Calculated properties

Calculations on an O atom (bonded to 3 In and 1 Zn; to 2 In and 2 Zn without the defect; 2.67 Å from the defect) at interstitial H (charge -1; as H on metal; nearest metals Zn at 1.6 Å, Zn at 2.2 Å, Zn at 2.7 Å, In at 2.8 Å and Zn at 3.0 Å) in In-Zn-O in the amorphous phase (In:Zn at. ratio 2:1) with LAK on r2SCAN geometries (remark: such values missed their lab check; a learned potential made the glass; usually not the lowest form at this charge; includes a lasting rearrangement of the glass) yield a NQCC C_Q for ¹⁷O of 2.54 MHz.
Calculations on the reaction MoHCp(CO)3* → MoH(CO)3* + (Cp)* on Mo(110) precovered with 1.7 (Cp) per nm² (1.75 nm² cell) with harmonic transition-state theory on r2SCAN+rVV10//rev-vdW-DF2 (remark: the same calculation in rev-vdW-DF2 missed its lab check on clean surfaces' barriers; an adsorbed state may be short-lived; it may split as it lands; only an estimate, as no saddle converged; may be too fast, as any rise to the separated fragments isn't counted) yield a base-10 logarithm of the forward reaction rate constant in s⁻¹ at 200 °C of -19.0, a base-10 logarithm of the forward reaction rate constant in s⁻¹ at 300 °C of -13.6 and a base-10 logarithm of the forward reaction rate constant in s⁻¹ at 400 °C of -9.7.
With RPBE on r2SCAN+rVV10 geometries, we obtain for a short-circuited TiN(111)/Al0.67Sc0.33N(0001)/TiN(111) capacitor with a wurtzite film and Ti-terminated electrodes (d = 8 cation planes, chain-ordered alloy, rock-salt TiN strained to the film, ideal abrupt interfaces, one domain, Nb for the metal of the first electrode plane at the top interface, polarized toward the top interface) (remark: not checked against measurements; the electrode is strained by up to 5.6%) an n-type barrier-height shift at the top interface compared with the unmodified one of -0.12 eV.
With r2SCAN+rVV10, we obtain for the band of the rock of CH3 bonded to C (mixed with the C-C stretch of CH3 bonded to C; the 3rd highest in wavenumber of 4 such; 2 modes per cell) at the reacting site before the step O-AlMe(OiPr)* + H2O → O-Al(OH)(OiPr)* + CH4 (earlier: AlMe2(OiPr) monomer binds at O-H and loses Me as CH4) on amorphous InGaZnO4 with 6.9 OH/nm² (cell area 1.2 nm²) (remark: such values missed their lab check in r2SCAN+rVV10; one small patch, and a learned potential made the glass) a harmonic frequency ω of the band's lowest-frequency mode of 933 cm⁻¹ and a harmonic wavenumber of the highest mode in the band of 946 cm⁻¹.
With HSE06 on r2SCAN geometries, we obtain for a Zn atom (bonded to 4 O; 3.15 Å from the defect) at interstitial H (charge -1; as H on metal; nearest metals Zn at 1.6 Å, In at 1.9 Å, Zn at 2.2 Å, Zn at 3.1 Å and In at 3.2 Å) in In-Zn-O in the amorphous phase (In:Zn at. ratio 1:5) (remark: such values missed their lab check; a learned potential made the glass; usually not the lowest form at this charge; includes a lasting rearrangement of the glass) a QCC C_Q for Zn-67 of -12.2 MHz.
Calculations on the gas-phase dissociative ionization e⁻ + CoCp(SMe2) → CoCp + Me2S⁺ + 2 e⁻ with PBE0-D3(BJ)//ωB97X-D3(BJ) (remark: not checked against measurements) yield a 0 K thermochemical threshold energy of 9.90 eV.
Calculations on a surface O atom (bonded to H and 2 Al, and to Hf of the adsorbate; donating an H bond to O; 1.4 Å below the adsorbate-free surface's top heavy atom) beside intact adsorbed Hf(OEt)4 on amorphous Al2O3 with 7.2 OH groups/nm² (surface coverage 0.45 nm⁻²) with PBEsol ΔSCF on r2SCAN+rVV10 geometries (remark: its lab check passed, but had no case like this; one small patch, and a learned potential made the glass; the surface is metastable, as it has a lower form; a bond of the surface opens) yield a binding energy E_b of the oxygen 1s level with respect to the vacuum level of the surface without adsorbates (calibrated to one measured line) of 537.03 eV and an O 1s BE shift from the substrate signal of 0.98 eV.
With rev-vdW-DF2, we obtain for the reaction NiCp(NO)(g) + 5 H2O(g) → Ni(s) + 5 CO(g) + 15/2 H2(g) + NO(g) (remark: this method missed its lab check, putting depositions too far uphill) an electronic energy change of the reaction, ΔE of 8.78 eV, a Δ_rG at 200 °C, p_i = 1 bar for every gas of 2.37 eV, a Δ_rG at 300 °C, p_i = 1 bar for every gas of 1.37 eV and a Δ_rG at 400 °C, p_i = 1 bar for every gas of 0.36 eV.
With harmonic transition-state theory on RPBE//rev-vdW-DF2, we obtain for the reaction N2H4* → NH2NH* + H* on Ru(0001) precovered with 1.9 chd per nm² (1.59 nm² cell, chd: 1,3-cyclohexadiene) (remark: any barrier to entering the layer is left out) a log10 γ (reaction probability per gas-phase collision with the surface, no blocking by the layer, 300 °C) of -7.3.
Calculations on Rh in place of one Zr atom 1.1 Å below the Si-terminated ZrSi2(021) surface (axes c < a < b) with r2SCAN+rVV10 on rescaled rev-vdW-DF2 geometries (remark: the same calculation in rev-vdW-DF2 missed its lab check on pure metals) yield a Rh-for-Zr substitution energy vs. solid rhodium and zirconium of 1.13 eV and an impurity segregation energy, E(this site) − E(same site type 4.6 Å deep) of -1.50 eV.
With r2SCAN with HSE06 band edges, we obtain for a Mo-on-Ti substitution (MoTi) in rhombohedral BaTiO3 (remark: a charge may not be stable) a zero-phonon line energy E_ZPL for capture of a hole by the defect with charge +1 of 2.71 eV, a lattice relaxation energy for hole capture by the +1 charge state of 0.90 eV, a mean phonon energy of the q → q + 1 hole-capture transition with q = +1 of 75 meV, a lower bound on the Huang–Rhys factor S for hole capture in charge state +1 of 12.0, a classical activation energy for non-radiative capture of a hole by the defect with charge +1 of 0.92 eV and a 300 K emission peak width (FWHM) for capture of a VBM hole by the +1 charge state of 0.64 eV.
With rev-vdW-DF2, we obtain for FeRu2(CO)12 in the solid state (molecular crystal, space group Aea2, 4 formula units per primitive cell) (remark: this method missed its lab check on differences between like compounds; this functional's sublimation energies depend on the pseudopotentials) a Δ_subH at 298 K of 100.8 kJ/mol.
With PBE0-D3(BJ) on r2SCAN+rVV10 geometries, we obtain for the reaction Si-H + HBr → Si-Br + H2 of one molecule with one Si-H bond in amorphous Si46N32C26H28 (SiCN:H, [H] = 21 at.%) (at one 1.49 Å bond picked for a low transition state, with the attacked Si bonded to H at 1.49, N at 1.81, C at 1.94 and C at 2.13 Å, and the leaving H to 1 Si) (remark: the glass is a bond-switching model; this glass's gap and easiest reactions may be those of defects) a calculated gamma-point energy gap of the simulation cell before exposure to the molecule of 3.17 eV, a calculated band gap E_g of the simulation cell (Γ point, pre-reactive complex) of 3.20 eV and a calculated E_g(Γ) of the product cell of 3.00 eV.
Calculations on the band of the O-H stretch of hydrogen-bonded OH bonded to two Hf (one mode per cell) at the reacting site after the step OH* + MeSO3H → O3SMe* + H2O on (-111) facet of monoclinic HfO2 hydroxylated to 2.3 terminal and 2.3 bridging OH sites per nm² (cell area 1.3 nm²) with rev-vdW-DF2 (remark: such values missed their lab check in r2SCAN+rVV10; the product may have lower forms) yield a harmonic vibrational wavenumber ν̃ of 3574 cm⁻¹.
With DFT (r2SCAN), we obtain for an O atom (bonded to 1 In, 2 Ga and 1 Zn; 2.68 Å from the defect) at an O vacancy holding two H (charge 0; as two H on metals; the missing O was bonded to 1 In and 2 Ga; nearest metals In at 1.9 Å, Ga at 2.0 Å, Ga at 2.5 Å, Ga at 3.2 Å and Ga at 3.6 Å) in amorphous multicomponent oxide with In, Ga and Zn cations in a mole ratio of 2:3:1 (remark: not checked against measurements; a learned potential made the glass; includes a lasting rearrangement of the glass; with the core hole its sign may differ) an initial-state ΔBE(O 1s) vs. the O mean in the defect-free film of 0.66 eV and an initial-state contribution to the O 1s binding energy shift, referenced to the same atom with no defect present of 0.17 eV.
Calculations on HCHO(ad) → HCO(ad) + H(ad) on Cp/Rh(111) (Cp precoverage 1.9 × 10¹⁴ cm⁻²) (surface cell area 1.57 nm²) with optB88-vdW//rev-vdW-DF2 (remark: the same calculation in rev-vdW-DF2 missed its lab check on clean surfaces' barriers) yield an activation barrier relative to the adsorbed reactant of 0.17 eV and an activation barrier for the back reaction starting from separately adsorbed products of 0.62 eV.
With RPBE on r2SCAN geometries, we obtain for Nb impurity in NiAl intermetallic in Pm-3m (rich limits from the elemental reference phases or the onset of spontaneous vacancy formation, neglecting secondary compound phases) (remark: the same calculation in r2SCAN missed its lab check; this route is in doubt) an equilibrium activation energy Q for diffusion via Ni vacancies in the Ni-rich limit, measured from its lowest-energy site of 5.57 eV, an activation energy for Al-vacancy-mediated diffusion at equilibrium under Ni-rich conditions, referenced to the most stable site of 2.30 eV, an activation energy for Ni-vacancy-mediated diffusion at equilibrium under Al-rich conditions, referenced to the most stable site of 2.45 eV and an equilibrium activation energy Q for diffusion via Al vacancies in the Al-rich limit, measured from its lowest-energy site of 3.34 eV.
With r2SCAN+rVV10, we obtain for the removal of one surface atom as Cu(g) on Cu(100) slab, initially bare, with F surface coverage of 7.9 atoms per square nanometre (1.01 nm² surface cell) (remark: not checked against measurements; an upper bound) a removal energy at the easiest site found, with any ligands taken from the surface of 4.27 eV.
With rev-vdW-DF2, we obtain for C in-diffusion at the N-terminated ε-TaN(10-11) surface (1.2 C atoms per nm², from the lowest-energy adsorption site to the lowest-energy subsurface site at depth ≤ 2.15 Å) (remark: not checked against measurements; rough, as the saddle is mainly a motion of other atoms) a ZPE correction to the activation energy of 0 eV and a frequency prefactor evaluated at 300 °C of 6.1e+12 s⁻¹.
With RPBE on rescaled r2SCAN geometries, we obtain for mode I cleavage on (100) in CuAu intermetallic in P4/mmm (Strukturbericht L10, cut through an interlayer gap of 2.01 Å, both terminating planes containing Cu and Au) (remark: not checked against measurements) a relaxed work of separation W_sep in the 1×1 surface cell (both surfaces combined) of 1.737 J/m2, a sum of the unrelaxed surface energies of the two cleavage faces (γ_1 + γ_2) of 1.768 J/m2 and a maximum traction under rigid separation (estimated at the r2SCAN peak-traction opening) of 14.4 GPa.
Calculations on an O atom (bonded to 3 In and 1 Ga; 3.56 Å from the defect) at an O vacancy (charge 0; the missing O was bonded to 4 In; nearest metals In at 1.8 Å, In at 2.1 Å, In at 2.3 Å, In at 2.7 Å and Ga at 3.7 Å) in In-Ga-O in the amorphous phase (In:Ga at. ratio 2:1) with LAK on r2SCAN geometries (remark: such values missed their lab check; a learned potential made the glass) yield a NQCC C_Q for ¹⁷O of -2.42 MHz.
Calculations on the zinc oxide ZnO in P63mc (wurtzite, uniaxial compression along [0001], all other stress components relaxed) with RPBE yield a compressive true stress σ_true at 11% compressive strain of 8.46 GPa and a compressive true stress σ_true at 12% compressive strain of 7.97 GPa.
Calculations on Ga on P's site in zinc-blende GaP in F-43m (net spin 3 μB at charge +1 and 2 μB at charge 0) with DD-r2SCAN + one-dimensional multiphonon theory with HSE06 coupling (remark: the spin is unsure; such values missed their lab check badly, and real capture can be far faster) yield a direct multiphonon-emission cross section for valence-band hole capture at 300 K, q = 0 of 1.2e-14 cm².
With PBEsol on HSE06 geometries, we obtain for a Na-on-Mg substitution neighboring a Na-on-Mg substitution (NaMg–NaMg) in magnesium oxide MgO in Fm-3m (charge 0, S = 1, approximately D2h symmetry) (remark: HSE06, which gave the structure, may spread the hole too far; not a gapped ground state in this method) a total net spin on magnesium atoms of -0.03 electrons, a total net spin on sodium atoms of 0.01 electrons and a total net spin on oxygen atoms of 2.02 electrons.